Simulation summary

[PBEsol] Mg2YCu2Ge2 in R-3m, rhombohedral, (11-20) slab, slab thickness = 10.5 Å: workfunction = 4.02 eV